Calculations on Co2Pd2O7 in Fd-3m with r2SCAN+U yield an unscreened intraband plasma energy of 1.87 eV, a first (lowest) plasmon energy of 7.36 eV, a total solar absorptance of an opaque surface of 67 %, a VLT (10 nm film) of 64 % and an average interband ε₂ between 800 and 2500 nm of 11.

Calculations on tetragonal Y$_{2}$Au$_{3}$Zn$_{4}$Al in P$\bar{4}$m2, tetragonal with r2SCAN yield an interband imaginary permittivity ε″ at 3 eV of 8.7 and an interband imaginary permittivity ε″ at 5 eV of 6.6.